1. CaGaIr2Y (Imm2): r²SCAN V/N 20.2 Å^3/atom
2. calcium zirconate (CaZrO3) (R-3c), on the lattice of SrZrO3: GGA-PBEsol calculated bandgap energy 3.63 eV
3. K3Nb2BiO9 (P-3m1): MACE-MPA-0 (machine-learned potential) lowest q = 0 optical phonon frequency ν_opt (minus sign if imaginary) -31.05 cm-1
4. Ni3Sb (Pm-3m): HSEsol calculated bandgap energy 0.00 eV